- Ca3PdSi3 (Cmcm): r²SCAN interband ε2 (0.5 eV) 5.2, interband ε2 (0.75 eV) 14, interband ε2 (1 eV) 26, interband ε2 (1.25 eV) 24, interband ε2 (1.5 eV) 26, interband ε2 (2 eV) 15